First-principles data

HSE06 predicts that MoZnSrBaO6 (F-43m) has a calculated band gap of 3.72 eV.
r2SCANh gives InGa2Sb3 (indium gallium antimonide) (I-4m2) (at a pressure of 3 GPa) a calculated band gap of 0.91 eV.
LDA (VWN) predicts that Mo4W2C5Si (P3m1) has a calculated band gap of 0.00 eV.
PBEsol+D3(BJ) gives CuIn3P2Te2 (P-4m2) a calculated band gap of 0.00 eV.
HSE06 predicts that Rb2AuBr (rubidium gold bromide) (P4/mmm) has a calculated band gap of 1.91 eV.
r2SCANh gives Sr2Sc3InO8 (strontium scandium indium oxide) (Cm) a calculated band gap of 4.48 eV.
TASK predicts that ScAlN2 (Pmmn) has a calculated band gap of 1.67 eV.
GLLB-SC gives Cs2LiTlCl6 (cesium lithium thallium chloride) (Fm-3m) a calculated band gap of 3.64 eV.
DSH gives Sr4Br3Cl5 (Pm) (+3.6% [100]/[010] shear strain) a calculated band gap of 8.04 eV.
WC gives the Hf-W compound Hf2W (I4/mmm) a calculated band gap of 0.00 eV.
SOGGA11 gives Rb2InBr5 (rubidium indium bromide) (P4/mmm) a calculated band gap of 2.10 eV.
PBEsol predicts that the Y-Sn compound YSn (P21/m) has a calculated band gap of 0.00 eV.